First-principles data

formula & symmetry & system & expt. & functional & result \\
\hline
ZrSiC$_2$ & P6$_3$mc & - & - & SevenNet-0 (machine-learned potential) & formation energy -0.17 eV per atom \\
ordered Sn$_{0.5}$Ge$_{0.5}$Se$_{0.5}$Te$_{0.5}$ & R3m & biaxial ε$_∥$ = -0.5%, (11$\bar{2}$0) plane & - & PBE & calculated band gap 0.35 eV \\
ordered SnS$_{1.5}$Se$_{0.5}$ & P3m1 & constrained to the W$_2$S$_3$Se lattice & - & rev-vdW-DF2 & mean distance to the nearest neighbour 2.617 Å; mean distance from the Sn site to its 6 nearest neighbours 2.658 Å \\
TaWMo$_3$N$_5$ & P3m1 & - & - & PET-OMAD-S (machine-learned potential) & formation energy -0.65 eV per atom \\
rhombohedral Ni$_3$S$_2$ & - & biaxial ε$_∥$ = +3%, (0001) plane & - & rev-vdW-DF2 & density of states within about 0.2 eV of the Fermi level 0.442 states/eV per atom; energy relative to the unstrained cell 19.09 meV/atom; mean in-plane stress, positive in tension 7.436 GPa \\
wurtzite ZnS & P6$_3$mc & - & a = 3.814, c = 6.258 Å (hexagonal), density 4.09 g/cm³ (wurtzite 2H, X-ray density) & PBEsol & lattice constant a 3.785 Å; lattice constant c 6.212 Å; density 4.198 g/cm³; mean distance to the nearest neighbour 2.321 Å \\
ordered Al$_{0.5}$In$_{1.5}$O$_3$ & R3 & - & - & PBE & lattice constant a 5.392 Å; lattice constant c 14.26 Å; density 6.485 g/cm³; mean distance to the nearest neighbour 2.017 Å \\
CsAu$_3$Se$_2$ & P$\bar{3}$m1 & - & - & HSE06@PBE & calculated smallest direct gap 2.546 eV \\